ZrSnS2Se2 (P-3m1), Hf substituting for Sn, 1 in 4 by r²SCAN+D3(BJ) => substitution energy -3.29 eV